When CdTe (F-43m) is measured, the density is 5.849 g/cm³ and the cohesive energy is 2.06 eV per atom (heats of formation).
Task: estimate the r2SCAN result for zinc-blende CdTe in F-43m.
Answer: mass density 5.65 g/cm³, energy relative to competing phases -333 meV atom⁻¹ and cohesive energy E_c 2.24 eV/atom

Q: What does r2SCAN give for the (100) surface of YZr3ON3 in Pm-3m?
A: The surface energy per unit area is 1.3 J/m2.